Simulation summary

| Compound | Symmetry | Theory | Remark | Enthalpy of mixing ΔH_mix from the Pm end members Ga2BP3 and Al2BP3 [meV/atom] |
|---|---|---|---|---|
| AlGaBP3 | Pm | r²SCAN | doubtful: it includes the strain energy of another functional's geometry | 2.542 |
| AlGa3B2P6 | Pm | RPBE | doubtful: it includes the strain energy of another functional's geometry | 2.474 |